Simulation summary

Q: What does hybrid DFT (HSE06) give for RbLiH$_{2}$Br$_{2}$Cl$_{2}$ (C2, monoclinic)?
A: The V/N is 27.0 A^3/atom.

Task: estimate the DFT-PBEsol result for a Ca dopant on a Sr site in Sr$_{2}$ScSbO$_{6}$ (I4/m, tetragonal) (substitution level 1/8).
Answer: calculated width of the largest electronic gap close to E$_{F}$ 3.741 eV and calculated E$_{LUMO}$ − E$_{HOMO}$ 3.741 eV

Task: estimate the DFT (r2SCAN) result for a B dopant on a S site in NiAs-type TiS (substitution level 1/18).
Answer: substitution energy 2.81 eV

Q: What does DFT (r2SCAN) give for a neutral Li interstitial in Mg3Cd5S6Se2 (Cm) (32-atom cell)?
A: The max. displacement of host atoms is 0.193 Å.

Task: estimate the PBEsol+DMFT result for a neutral Cu monovacancy in Ti$_{2}$Ir$_{2}$CoCuAl$_{2}$ (P$\bar{4}$m2, tetragonal) (32-site supercell).
Answer: largest persistent d-electron local moment in the paramagnet 0.747 μ_B and maximum instantaneous local moment of a d shell 1.559 μ_B

Q: What does optB88-vdW give for a neutral Hf monovacancy (next to 2 S and 4 Se) in Hf$_{4}$SSe$_{4}$Te$_{3}$ (P1, triclinic) (24-atom simulation cell, with respect to the elemental phases) (remark: doubtful: it includes the strain energy of another functional's geometry)?
A: The defect formation energy is 6.41 eV.

Task: estimate the hybrid DFT (HSE06) result for Al substituting for Sn in TiSnS4 (P2221) (1 in 4) (remark: doubtful).
Answer: calculated width of the largest electronic gap close to E$_{F}$ 1.284 eV

Task: estimate the DFT (r2SCAN) result for a neutral S monovacancy in BaHfS$_{3}$ (R$\bar{3}$c, rhombohedral) (30-atom simulation cell, with respect to the elemental phases).
Answer: defect formation energy 3.84 eV

Task: estimate the DFT (r2SCAN) result for a neutral Ge-on-Ir antisite (10-fold site) in Ir5Ge7 (I4mm) (36-atom cell).
Answer: average outward displacement of the defect's nearest neighbors 0.070 Å and max. displacement of host atoms 0.285 Å

Q: What does DFT (r2SCAN) give for a (10$\bar{1}$0)-oriented FeCo$_{8}$Ni$_{3}$ surface (P$\bar{3}$1m, trigonal) (3.7 Å thick film)?
A: The electronic density of states near the Fermi level (within about 0.2 eV) is 0.844 states/eV per atom, the spin polarization near the Fermi level is -70.10 % and the largest local spin magnetic moment μ$_{spin}$ is 2.932 μ_B.

Task: estimate the DFT (r2SCAN) result for a Ge dopant on an Al site (next to 6 Pt and 6 W) in WPtAl (I$\bar{4}$m2, tetragonal) (substitution level 1/8).
Answer: electronic density of states near the Fermi level (within about 0.4 eV) 0.437 states/eV per atom

Q: What does HSE12s give for the (10-10) surface of NbV2 (P63/mmc) (13.1 Å film)?
A: The electron work function is 3.89 eV.

Task: estimate the HSEsol result for BaMg$_{6}$Zn$_{4}$ (P$\bar{6}$m2, hexagonal) (remark: doubtful).
Answer: electronic density of states near the Fermi level (within about 0.4 eV) 0.327 states/eV per atom

Q: What does hybrid DFT (HSE06) give for a (10$\bar{1}$0)-oriented CoNi$_{2}$Ga$_{6}$ surface (P$\bar{3}$m1, trigonal) (6.9 Å thick film)?
A: The electron work function is 4.42 eV.

Task: estimate the hybrid DFT (HSE06) result for neutral H in an interstitial position in Y$_{8}$Si$_{3}$Te$_{3}$Se (R$\bar{3}$m, rhombohedral) (30-site supercell).
Answer: electronic density of states near the Fermi level (within about 0.4 eV) 0.304 states/eV per atom

Task: estimate the hybrid DFT (HSE06) result for NiBaO3 (#186).
Answer: calculated width of the largest electronic gap close to E$_{F}$ 3.220 eV and calculated E$_{LUMO}$ − E$_{HOMO}$ 3.220 eV

Q: What does hybrid DFT (HSE06) give for a neutral N monovacancy (site 4 of 6) in ScGa$_{4}$AlN$_{6}$ (P3m1, trigonal) (36-site supercell)?
A: The average outward displacement of the defect's nearest neighbors is -0.099 Å and the max. displacement of host atoms is 0.151 Å.

Q: What does hybrid DFT (HSE06) give for the (100) surface of Fe2CoNi3 (Cmmm) (3.5 Å film)?
A: The calculated band gap E$_{g}$ is 0.00 eV.

Task: estimate the HISS result for a neutral Ta monovacancy (next to 8 Ta) in Ta$_{5}$Rh (Cmmm, orthorhombic) (36-site supercell).
Answer: electronic density of states near the Fermi level (within about 0.4 eV) 0.569 states/eV per atom

Task: estimate the rev-vdW-DF2 result for CrRh8 (I4/mmm).
Answer: electronic density of states near the Fermi level (within about 0.2 eV) 1.032 states/eV per atom

Q: What does DFT (LDA) give for Ag$_{2}$GaAl$_{4}$ (R$\bar{3}$m, rhombohedral) (remark: doubtful)?
A: The electronic density of states near the Fermi level (within about 0.2 eV) is 0.314 states/eV per atom.

Q: What does DFT (r2SCAN) give for Au$_{4}$Cu$_{3}$Ga (Fmmm, orthorhombic)?
A: The calculated density is 14.53 g cm⁻³, the avg. NN distance r$_{NN}$ is 2.683 Å and the mean interatomic distance between gallium and its 12 nearest neighbouring atoms is 2.808 Å.

Task: estimate the HSE12s result for AgZn$_{2}$AlS$_{4}$ (I$\bar{4}$2m, tetragonal).
Answer: calculated width of the largest electronic gap close to E$_{F}$ 3.257 eV and calculated E$_{LUMO}$ − E$_{HOMO}$ 3.257 eV

Q: What does TM give for the (10-10) surface of HfNiGe (P63mc) (10.6 Å film)?
A: The electronic density of states near the Fermi level (within about 0.2 eV) is 0.633 states/eV per atom.